Computed values

Q: What does Boltzmann equation in r²SCAN give for In18O19 in Imm2, No. 44 (temperature: 300)?
A: The mean relative phonon linewidth at room temperature (BTE, r2SCAN) is 5.22 % and the Wigner coherence term as a fraction of the total lattice thermal conductivity at room temperature (r2SCAN, Boltzmann transport) is 26.37 %.